According to rev-vdW-DF2, the reaction SiCl2N(C(CH3)(NCH3))(CH3)* → Me-amd* + SiCl2* on Ni/Si-terminated NiSi(010) (axes b < a < c) (Me-amd: N,N'-dimethylacetamidinate) (remark: not checked against measurements) has a ΔrE for separately adsorbed species of -0.59 eV. According to PBEsol + Landauer transport, Ni at the Σ3 (112)[1-10] symmetric tilt grain boundary (coherent twin) in bcc Mo (substituting for Mo, 8.22 solute atoms per nm²) (remark: the same calculation in r2SCAN missed its lab check on pure metals' clean boundaries; may not be converged) has a solute-induced increase in specific grain boundary resistance of 0.137 fΩ m², a specific resistance (resistance × area) of 0.786 fΩ m², a 1 − T̄ (T̄ = mean electron transmission probability) of 49.4 % and a Landauer conductance per unit area of 0.6285 ×10¹⁵ S/m². At the harmonic transition-state theory on r2SCAN+rVV10//rev-vdW-DF2 level, Si–I bond cleavage in SiI* to form Si* and I* on Si-terminated IrSi(011) (axis convention b < a < c) (remark: the same calculation in rev-vdW-DF2 missed its lab check on barriers; an adsorbate has partly split) shows a log10 of the forward rate coefficient in s⁻¹ at 200 °C of 11.9, a log10 of the forward rate coefficient in s⁻¹ at 300 °C of 12.0 and a log10 of the forward rate coefficient in s⁻¹ at 400 °C of 12.1. According to r2SCAN+rVV10, Sr4Ti3O10 in the Ruddlesden-Popper structure ((001) film at -1% biaxial strain, space group Cmce) (remark: not checked against measurements) has an energy cost of straining the stress-free cell of 42.5 meV per formula unit and an average biaxial stress (+ tensile, − compressive) of -3.3 GPa. At the PBE0-D3(BJ)//ωB97X-D3(BJ) level, the gas-phase dissociation SiH3(OSiMe3) → SiH3 + OSiMe3 (remark: not checked against measurements) shows a D_0 of 5.23 eV. According to DFT-r2SCAN, C migration by the interstitial mechanism in HfO2 (Pca21) (path: the lowest for long-range travel along one line, charge -2) (remark: not checked against measurements) has a diffusion energy barrier of 1.10 eV. According to LAK on r2SCAN geometries, an In atom (with a share of the trapped electrons; neighbours O at 2.07, 2.20, 2.33 and 2.39 Å; nearest metal In at 2.76 Å; 3.21 Å from the defect) at interstitial H (charge -1; as a hydroxyl; nearest metals In at 2.5 Å, In at 2.5 Å, In at 2.8 Å, Zn at 2.8 Å and In at 3.0 Å) in amorphous InGaZnO4 (cooled at 270 K/ps) (remark: such values missed their lab check, which had only other elements; a learned potential made the glass; metals trap two of the electrons, and in HSE06 such forms are almost never as stable as charge +1) has a QCC C_Q for In-115 of -284 MHz and an asymmetry parameter of the nuclear quadrupole interaction of 0.48. According to rev-vdW-DF2//r2SCAN+rVV10, N2H4 adsorption on Si(100)-2×1 with a single Cl on each atom of every dimer (0.85 intact molecules per nm²) (remark: not checked against measurements) has an adsorption energy (negative if bound) of -0.36 eV. At the RPBE + dilute-defect thermodynamics with r2SCAN vibrations level, Hf on Al's site in Al3Hf (I4/mmm) (site of multiplicity 2 and symmetry 4/mmm, D022 structure) (remark: not checked against measurements) shows a log10 of the equilibrium defect site fraction (per lattice site) at 400 °C, on-stoichiometry of -8.2, a log10 of the equilibrium defect concentration per lattice site at 400 °C with 0.2 at.% excess Al of -18.5 and a log10 of the equilibrium defect concentration per lattice site at 400 °C with 0.2 at.% excess Hf of -2.7. At the LDA on r2SCAN+rVV10 geometries level, an MFM capacitor at 0 V (ferroelectric: Pca21 ZrO2 (111), both electrodes: Cu (111)) (single-domain slab with 6 cation planes, fcc copper strained to fit it, atomically abrupt interfaces, polarization measured from the cubic fluorite structure) (remark: the same calculation in r2SCAN+rVV10 missed its lab check; the electrode is strained by up to 5.3%; includes any change in the interface's bonding) shows an electron barrier with polarization pointing away from the electrode minus that with it pointing toward the electrode of 0.15 eV. According to DFT-r2SCAN, a gallium–nitrogen divacancy (V_Ga–V_N) in GaN (charge state -2) (remark: such values missed their lab check, which had only other elements) has a Ga 2p binding-energy shift from the defect-free crystal in the initial-state approximation (average of 3 atoms 2.3 Å from the defect center) of -0.13 eV, a Ga 2p binding-energy shift from the defect-free crystal in the initial-state approximation (average of 6 atoms 3.3 Å from the defect center) of -1.09 eV and a Ga 2p binding-energy shift from the defect-free crystal in the initial-state approximation (average of 3 atoms 3.9 Å from the defect center) of -1.10 eV. At the PBEsol (partly with r2SCAN force constants) + T-matrix and Boltzmann transport level, a substitutional Cl impurity at the N site in AlN (neutral, Cl relaxed off-center, defect concentration 1 × 10²⁰ cm⁻³) (remark: the same calculation in r2SCAN missed its lab check; the change in the bonds probably reaches beyond the atoms calculated) shows an average inverse relaxation time for phonon-defect scattering at 2 THz of 15 ns⁻¹, an average inverse relaxation time for phonon-defect scattering at 3 THz of 470 ns⁻¹, an average inverse relaxation time for phonon-defect scattering at 4 THz of 150 ns⁻¹, an average inverse relaxation time for phonon-defect scattering at 6 THz of 190 ns⁻¹, an average inverse relaxation time for phonon-defect scattering at 8 THz of 170 ns⁻¹ and an average inverse relaxation time for phonon-defect scattering at 12 THz of 200 ns⁻¹. According to ωB97M-V//ωB97X-D3(BJ), the gas-phase dissociative electron attachment e⁻ + Nb(NEt2)3 → Nb(NEt2)2 + NEt2⁻ (remark: not checked against measurements) has a thermodynamic threshold energy at 0 K of 2.64 eV. According to r2SCAN+rVV10, the reaction H* + H* → H2(g) (recombinative desorption) at two bonded surface atoms (Ge-H and Sn-H) on hydrogen-covered germanium (110) surface (1.36 nm² simulation cell) (remark: the surface rearranged as it relaxed) has a d(H–H) at the TS (bond formed) of 1.19 Å, a d(Ge–H) at the TS (bond cleaved) of 1.67 Å, a d(Sn–H) at the TS (bond cleaved) of 2.37 Å and a lower bound on ν_imag at the transition state of 1205 1/cm. At the PBEsol (partly with r2SCAN force constants) + T-matrix and Boltzmann transport level, O at an interstitial site in AlAs (defect conc. 1E20/cm³, charge 0) (remark: the same calculation in r2SCAN missed its lab check; from a small supercell, whose images affect the defect strongly; rough, as an atom is too loosely held to be harmonic) shows a mean inverse phonon lifetime at 0.5 THz from defect-induced force-constant changes alone of 0.50 ns⁻¹, a mean inverse phonon lifetime at 1 THz from defect-induced force-constant changes alone of 0.66 ns⁻¹, a mean inverse phonon lifetime at 1.5 THz from defect-induced force-constant changes alone of 3.5 ns⁻¹, a mean inverse phonon lifetime at 2 THz from defect-induced force-constant changes alone of 36 ns⁻¹, a mean inverse phonon lifetime at 3 THz from defect-induced force-constant changes alone of 40 ns⁻¹ and a mean inverse phonon lifetime at 4 THz from defect-induced force-constant changes alone of 42 ns⁻¹. According to ωB97M-V without VV10//ωB97X-D3(BJ), gaseous TaI2 (name: tantalum diiodide) (remark: not checked against measurements; a ground state's spin is unsure) has an average static electronic dipole polarizability of 17.4 Å^3. According to DFT-HSE06, an In–H defect pair (In_Sn–H_i) in cassiterite (SnO2) (most stable geometry for each charge state) (remark: the supercell may bias an open shell's anisotropy; not checked against measurements) has a lowest principal elastic dipole moment at charge +1 and EF = Ev (positive sign: defect expands the lattice) of 1.0 eV, an intermediate principal value of the force dipole tensor (elastic dipole, positive for dilation of the crystal) in the +1 charge state, EF at the valence band top of 10.3 eV and a P1 in the +1 charge state for EF = Ev (elastic dipole principal values ordered P1 ≥ P2 ≥ P3, positive for dilatation of the crystal) of 17.5 eV. At the DFT-r2SCAN level, a Zn atom (bonded to 4 O; 3.89 Å from the defect) at an O vacancy holding two H (charge 0; as two H on metals; the missing O was bonded to 2 Ga and 1 Zn; nearest metals Ga at 1.7 Å, Zn at 1.9 Å, Ga at 2.9 Å, Zn at 3.4 Å and Zn at 3.6 Å) in amorphous Ga-Zn oxide (Ga:Zn = 1:5) (remark: such values missed their lab check; a learned potential made the glass; includes a lasting rearrangement of the glass) shows a QCC C_Q for Zn-67 of -21.8 MHz and an asymmetry parameter of the nuclear quadrupole interaction of 0.55. According to r2SCAN on r2SCAN+rVV10 geometries, a surface N atom (bonded to 5 Ti, and to Mo of the adsorbate; level with the adsorbate-free surface's top heavy atom) beside the adsorbed product of the step MoCl5 → MoCl4* + Cl* on TiN(100) (clean surface) (adsorbed at an areal density of 0.86/nm²) (remark: the product may have lower forms) has a Bader charge on N in the ground state of -1.72 e and a Bader charge of N with the core hole (hole charge included) of -1.46 e. At the transition-state theory on ωB97M-V//PBE0-D3(BJ) level, the gas-phase reaction ZnH(OiPr) → ZnH2 + Me2CO (remark: not checked against measurements) shows a log10 of the high-pressure-limit rate constant in s⁻¹ at 200 °C of -1.5, a log10 of the high-pressure-limit rate constant in s⁻¹ at 300 °C of 1.1 and a log10 of the high-pressure-limit rate constant in s⁻¹ at 400 °C of 3.0. At the rev-vdW-DF2//r2SCAN+rVV10 level, CF2 on pristine cubic (bixbyite) In2O3(111) (0.56 intact molecules per nm²) (remark: not checked against measurements; electrons probably enter the slab's conduction band, so it's sensitive to the cell and method; a lower structure may have been missed; a bond of the surface opens) shows an adsorption energy (negative if bound) of -3.28 eV. At the r2SCAN+rVV10 level, the band of the bend of GeH bonded to three Ge (6 modes per cell) at the reacting site after the step H2S(g) → SH* + H* (at two bonded surface atoms (bare Ge and bare Ge)) on (110)-oriented germanium with hydrogen surface termination outside the reaction site (slab model with a cell area of 1.4 nm²) (remark: the product may have lower forms) shows a position of the band's lowest-lying mode in the harmonic approximation of 559 1/cm and a highest harmonic normal-mode frequency within the band of 579 1/cm. According to r2SCAN+rVV10, pseudomorphic Cu/W(100) (1 ML film) (remark: the slab's magnetism may be an artefact) has an E_vac − EF of 4.94 eV, a nearest-neighbour distance between first-layer atoms and substrate W atoms of 2.60 Å, an average Bader charge of the first-layer atoms of -0.28 e, an absolute Hirshfeld spin moment per atom of the top layer of 0.11 μB and a surface-layer d-band centre with respect to the Fermi level of -2.65 eV. According to rev-vdW-DF2//r2SCAN+rVV10, the removal of one surface atom as MoF6(g) on monolayer MoS2 with 5.7 S per nm² replaced by F (in-plane supercell area: 1.40 nm2) (remark: not checked against measurements; a rebuilt layer, which a real surface needn't reach; an upper bound; its electronic state is in doubt) has a ΔE_removal at the most favorable site found, with any ligands drawn from the surface of 12.30 eV.